Task: estimate the rev-vdW-DF2 result for atomic I adsorbed on Ni/Si-terminated NiSi(111) precovered with 1.3 iPr-amd per nm² (1.54 nm² cell, iPr-amd: N,N'-diisopropylacetamidinate) (remark: the layer rearranges into a higher form than its reference, and a lower one may exist).
Answer: shortest I-Si distance (adsorbate I, surface Si) 2.58 Å

Task: estimate the rev-vdW-DF2 result for adsorbed SiH2I2 on Si-terminated TaSi2(10-12) carrying 15.7 pre-adsorbed F per nm² (supercell area of 1.53 nm²) (remark: the surface itself rearranges; it may split as it lands; the layer has a lower arrangement that the search missed; the search may have missed a lower arrangement of the layer; may include a further rebuilding of the surface).
Answer: shortest I-Si distance (adsorbate I, surface Si) 3.04 Å, longest intra-adsorbate I-Si bond length 2.51 Å and Si–H bond distance in the adsorbate 1.48 Å